Calculated properties

crystal & symmetry & system & functional & remark & result \\
\hline
V2Cl2FBr3 & - & sheet & r2SCAN+rVV10 & - & theoretical band gap 0.63 eV \\
N6NbTa5 & Pmm2, no. 25 & C_{N} (site 3 of 4), sublattice concentration 1/12 & PBEsol & - & density of states within about 0.4 eV of the Fermi level 0.236 states/eV per atom \\
Ba3O9Ru2Zr & P63/mmc, no. 194 & V_{Ru}^×, 30-atom cell, chemical potentials of the pure elements & SCAN & doubtful: it includes the strain energy of another functional's geometry & formation energy 5.11 eV \\
La2FeAlO6 & R-3 & - & PBE+U & - & largest spin moment on one atom 4.261 μB \\